Calculated properties

Compound, Symmetry, Method, Remark, Magnetic moment [μB/atom]
CoO₄Te, #14, r2SCAN+U+rVV10, -, 0.00
Cl₆CsMo, #166, PBEsol, -, 0.12
Fe₃O₈P₂, #14, r2SCAN+U, the magnetic order is undecided, 0.31
YAl2, Fd-3m, PBE, -, 0.00